Simulation summary

Calculations on hexagonal Ag1 Al3 Ga2 Mg3 in P-62m with SevenNet-0 (machine-learned potential) yield a wavenumber of the lowest-lying optical phonon at the Brillouin zone centre (negative if imaginary) of 65.56 cm⁻¹. With hybrid DFT (HSE06), we obtain for monoclinic Ca2 Pb1 Se4 Sr1 in P2/m a calculated bandgap of 2.85 eV. With PBE0, we obtain for SnGe3Si6 in I-4m2 a calculated Eg^dir of 1.521 eV. Calculations on tetragonal Cs1 I1 K2 O1 in P4/mmm with sX-LDA yield a volume of 31.0 A^3/atom. With DFT (PBEsol), we obtain for MoPt2 in Immm (-3% uniaxial strain along [010]) a calculated bandgap of 0.00 eV. With revTPSS, we obtain for tetragonal Ba1 Br2 F2 Pb1 in P4mm an effective mass of electrons of 0.40 mₑ. Calculations on tetragonal As2 B3 Sb1 in I-4m2 (sheared by +2.25% between the [001] and [110] axes) with PET-OMAD-S (machine-learned potential) yield an orientation-averaged phonon thermal conductivity at 300 K of 205.8 W/(m·K), a lattice thermal conductivity κ⊥ (normal to c) at 300 K of 246.7 W/(m·K) and a κl,avg (300 K, no isotope scattering) of 230.6 W/(m·K). With DFT (r2SCAN), we obtain for tetragonal ordered Ge0.625Si0.375 in P-4m2 a calculated Eg^dir of 0.706 eV. Calculations on trigonal Ag2 Ba1 Ca1 P2 in P-3m1 with HISS yield a calculated Eg^dir of 1.400 eV and a hole eff. mass (directional harmonic avg.) of 0.152 mₑ. Calculations on TiMnIrSn in F-43m with DFT (PBEsol) yield a volume of 14.6 A^3/atom. Calculations on SrZn2PtGe in I4mm (on the lattice of SrMg2PtGe) with DFT (r2SCAN) yield a phonon resistivity ρph perpendicular to c at T = 300 K of 41.48 μΩ cm, a phonon resistivity ρph parallel to c at T = 300 K of 19.95 μΩ cm, a total EPC strength λ of 0.600 and a mean free path of electrons at 300 K of 5.742 nm. Calculations on monoclinic Bi2 Na1 Rb1 Te4 in C2 with M06-HF yield a calculated bandgap of 5.99 eV.